DFT results

Boltzmann equation in r2SCAN predicts that rutile SnO2 (P42/mnm) has a fraction of the phonon thermal conductivity carried by interband tunneling at room temperature (r2SCAN BTE) of 0.33 %, a κL,max/κL,min (r2SCAN, 300 K) of 1.53, a lattice thermal conductivity along the least conductive direction at room temperature (r2SCAN) of 39.24 W/(m K), a r2SCAN average phonon linewidth-to-frequency ratio at room temperature of 0.7 % and a r2SCAN BTE lattice thermal conductivity at room temperature, averaged over x, y and z of 46.12 W/(m K). Experiment gives it a thermal conductivity of 0.295 W/(cm K) (ceramic, 314.6 K, 98 wt% SnO2, bulk density 6.62 g/cm3). Boltzmann equation in r2SCAN predicts that hexagonal GaInO3 (P63/mmc, no. 194) has a fraction of the phonon thermal conductivity carried by interband tunneling at room temperature (r2SCAN BTE) of 1.21 %, a ratio of κL in the most conductive direction to that in the least conductive at room temperature (Boltzmann transport, r²SCAN) of 1.09, a 300 K lattice thermal conductivity (LTC) in the lowest-κ direction from r2SCAN Boltzmann transport calculations of 22.06 W/(m K), a mean phonon Γ/ω at room temperature (r2SCAN BTE) of 1.56 % and an average κL (r2SCAN, 300 K) of 23.4 W/(m K). Boltzmann equation in r2SCAN gives shirokshinite (Mg2NaKSi4O10F2) a fraction of the phonon thermal conductivity carried by interband tunneling at room temperature (r2SCAN BTE) of 9.62 %, a ratio of κL in the most conductive direction to that in the least conductive at room temperature (Boltzmann transport, r²SCAN) of 12.67, a 300 K lattice thermal conductivity (LTC) in the lowest-κ direction from r2SCAN Boltzmann transport calculations of 0.92 W/(m K), a mean phonon Γ/ω at room temperature (r2SCAN BTE) of 1.81 %, a r2SCAN BTE lattice thermal conductivity at room temperature, averaged over x, y and z of 8.02 W/(m K) and an isotropically averaged lattice contribution to the thermal conductivity for a crystallite size of 20 nm at room temperature (DFT, r2SCAN) of 5.24 W/(m K). Boltzmann equation in r2SCAN gives nickel tungstate (NiWO4) (P2/c, no. 13) a fraction of the phonon thermal conductivity carried by interband tunneling at room temperature (r2SCAN BTE) of 3.32 % and a mean phonon Γ/ω at room temperature (r2SCAN BTE) of 1.65 %. Boltzmann equation in r2SCAN+rVV10 gives tin selenide (SnSe) (Pnma, no. 62) a fraction of the phonon thermal conductivity carried by interband tunneling at room temperature (r2SCAN BTE) of 4.11 %, a minimum over directions of the lattice thermal conductivity (LTC) at room temperature using r²SCAN with a dispersion correction of 0.935 W/(m K), a mean relative phonon linewidth at room temperature (dispersion-corrected r2SCAN) of 1.8 % and a r2SCAN BTE lattice thermal conductivity at room temperature, averaged over x, y and z of 1.75 W/(m K). Experimentally, it has a thermal conductivity of 1.8 W/(m K) (Pnma, single crystal, 298 K, lattice part, near-stoichiometric crystal). Boltzmann equation in r2SCAN gives Cu2SiS3 (Cmc21, no. 36) a fraction of the phonon thermal conductivity carried by interband tunneling at room temperature (r2SCAN BTE) of 1.90 %, a ratio of κL in the most conductive direction to that in the least conductive at room temperature (Boltzmann transport, r²SCAN) of 1.12, a 300 K lattice thermal conductivity (LTC) in the lowest-κ direction from r2SCAN Boltzmann transport calculations of 5.76 W/(m K), a mean phonon Γ/ω at room temperature (r2SCAN BTE) of 2.98 % and a r2SCAN BTE lattice thermal conductivity at room temperature, averaged over x, y and z of 6.01 W/(m K). When it is measured, the thermal conductivity is 2.3 W/(m K) (high-temperature allotrope, polycrystal, 298 K). Boltzmann equation in r2SCAN+rVV10 gives MgSb4Te7 (P-3m1) a fraction of the phonon thermal conductivity carried by interband tunneling at room temperature (r2SCAN BTE) of 15.13 %, a mean phonon Γ/ω at room temperature (r2SCAN BTE) of 3.53 % and a r2SCAN BTE lattice thermal conductivity at room temperature, averaged over x, y and z of 1.26 W/(m K). Boltzmann equation in r2SCAN predicts that GaSiO3 (P-31m, no. 162) has a fraction of the phonon thermal conductivity carried by interband tunneling at room temperature (r2SCAN BTE) of 1.02 %, a ratio of κL in the most conductive direction to that in the least conductive at room temperature (Boltzmann transport, r²SCAN) of 1.66, a 300 K lattice thermal conductivity (LTC) in the lowest-κ direction from r2SCAN Boltzmann transport calculations of 30.01 W/(m K), a mean phonon Γ/ω at room temperature (r2SCAN BTE) of 0.72 % and an average κL (r2SCAN, 300 K) of 43.1 W/(m K).